Calculated properties

Calculations on the reaction ZrF2Cl2(g) → ZrF2Cl(g) + Cl(g) with r²SCAN-D4//ωB97X-D3(BJ) (remark: not checked against measurements) yield a BDE(0 K) of 5.05 eV.